Calculated properties

crystal; case; method; Bader atomic charge of Al [e]; total net charge on the ligands (Bader) [e]; outward relaxation of the Al atom [Å]; d_min(Al–surface) [Å]; Nb(Al–surface), remaining
α-AlF3(01-12) at its sixfold site; top Al atom (originally bonded to 6 F) carrying 1 hfac (the surface has 1 F fewer), 1.92 nm² cell; r2SCAN+rVV10; 2.66; -0.85; -0.14; 1.79; 5